{"formula": "TiIn2", "sg": "Cmmm", "case": "(100) surface, 4.2 Å film", "xc": "r²SCAN", "workfunction [eV]": 4.0}
{"formula": "Mo₄GaTe₄S₄", "sg": "I4̄m2, tetragonal", "case": "Cl incorporated on the S sublattice, 1-in-8 replacement", "xc": "GGA-PBEsol", "remark": "doubtful: the cells may differ in a second way, such as a distortion that only some of them made, so their differences needn't come from the stated change", "substitution energy [eV]": 0.1}